DFT results

Within r2SCAN, Ag on Zn's site next to Si on Zn's site in wurtzite ZnO (space group P63mc) (charge +1) (remark: such values missed their lab check, which had only other elements) is found to have an initial-state Zn 2p binding-energy shift from the perfect crystal (one atom 3.6 Å from the defect's centre) of 0.78 eV, an initial-state Zn 2p binding-energy shift from the perfect crystal (one atom 4.3 Å from the defect's centre, the 3rd highest in value of 3 sorts there) of 0.09 eV, an initial-state Zn 2p binding-energy shift from the perfect crystal (one atom 4.3 Å from the defect's centre, the 2nd highest in value of 3 sorts there) of 0.15 eV, an initial-state Zn 2p binding-energy shift from the perfect crystal (mean over 3 atoms 4.3 Å from the defect's centre, the highest in value of 3 sorts there) of 0.78 eV, an initial-state Zn 2p binding-energy shift from the perfect crystal (one atom 4.4 Å from the defect's centre) of 0.78 eV and an initial-state Zn 2p binding-energy shift from the perfect crystal (one atom 4.9 Å from the defect's centre, the lower in value of 2 sorts there) of 0.05 eV.
Within r2SCAN, a P(S) center in zinc-blende ZnS (charge +3) (remark: such values missed their lab check, which had only other elements) is found to have an initial-state Zn 2p binding-energy shift from the perfect crystal (one atom 2.3 Å from the defect's centre) of 1.71 eV, an initial-state Zn 2p binding-energy shift from the perfect crystal (one atom 2.4 Å from the defect's centre) of 1.17 eV, an initial-state S 2p binding-energy shift from the perfect crystal (one atom 2.6 Å from the defect's centre) of 2.22 eV, an initial-state S 2p binding-energy shift from the perfect crystal (one atom 2.8 Å from the defect's centre) of 1.86 eV, an initial-state Zn 2p binding-energy shift from the perfect crystal (one atom 3.0 Å from the defect's centre) of 1.89 eV and an initial-state Zn 2p binding-energy shift from the perfect crystal (one atom 3.6 Å from the defect's centre) of 1.54 eV.